DFT results

With HSE06, we obtain for monoclinic potassium carbodiimide (C2/m) a computed min. direct gap of 4.61 eV.
Calculations on orthorhombic Y$_{3}$ScO$_{4}$Br$_{4}$ (Amm2) with vdW-DF3-opt2 yield a V/N of 19.5 A^3/atom.
Calculations on tetragonal BaWIr$_{5}$B$_{2}$ (P4/mmm) with PBE yield a ρ of 14.61 g/cm^3, a formation energy with respect to competing phases of 46 meV per atom, a cohesive energy (E$_{coh}$) of 7.00 eV per atom and a N(E$_{F}$) of 0.30 per eV per atom.
Calculations on CsAgCl2 (P4/nmm) with HSEsol yield a net spin moment of 0.00 μ_B/atom.
Calculations on cubic ordered EuMg$_{0.5}$Zn$_{0.5}$ (Fm$\bar{3}$m) with PBE yield a ΔH$_{f}$ of -0.18 eV per atom.
Calculations on Li7Si2B2 (R-3m) with PBE yield a net spin moment of 0.00 μ_B/atom.
Calculations on rhombohedral KLaHf$_{2}$O$_{6}$ (R32) with HSE06 yield a computed min. direct gap of 5.48 eV.
Calculations on rhombohedral Ir$_{9}$Cu (R$\bar{3}$m) with PBE yield a net spin moment of 0.00 μ_B/atom.